Compound  Symmetry  Functional  Formation energy from the elements [eV/atom]  lab value
Pd₅B  Cmcm  r2SCAN  -0.2  -
NdRh4Ga4  P4/nmm  r2SCAN  -0.8  -
Ra₇Ba₂₅O₃₂  Pm3̄m  r2SCAN  -2.7  -
LaYAc₂O₆  P2₁/c  r2SCAN  -3.7  -
Li₃LaI₆  C2/m  r²SCAN+rVV10  -1.5  -
SbO(AsO₄)  C2/c  r²SCAN+rVV10  -1.4  -
InAsO₄  Pnma  r2SCAN  -1.6  InAsO4 (phase not stated): formation enthalpy -233.8 kcal/mol, or -1.69 eV/atom (298 K)
Rh₃PbGe₂  P2₁/c  r2SCAN  -0.4  -
HfSiAs  Pnma  r2SCAN  -0.7  -
Ce(TeO₃)₂  P2₁/c  r2SCAN  -1.9  -
Ba₅Ta₂O₁₀  Cm  r2SCAN  -3.2  -
Rb₂Zn₅O₆  P4̄m2  r²SCAN+rVV10  -1.5  -
Ti₅SiSb₂  I4/mcm  r2SCAN  -0.7  -
Sr₄Cu₁₃  R3̄m  PBE  0.0  -
NaLi4H5  I4/m  PBEsol  -0.4  -
BaSO₄  R3m  r2SCAN  -2.4  BaSO4 (Pnma): formation enthalpy -1465 kJ/mol (298.15 K)
MgW₂S₇  C2  r²SCAN+rVV10  -0.6  -
VFeP₂  P6₃/mmc  r2SCAN  -0.6  -
defect chalcopyrite CdAl₂Te₄  I4̄  r2SCAN  -0.6  -
K₂PdTe₂  Immm  r²SCAN+rVV10  -0.9  -
AgMg₂InTe₄  I4̄2m  r2SCAN  -0.7  -
Mg₂AlO₂(BO₃)  P2/m  r2SCAN  -3.0  -
CaZnOS  P6₃mc  r2SCAN  -2.1  -
RhThTe  P4/nmm  r²SCAN+rVV10  -1.0  -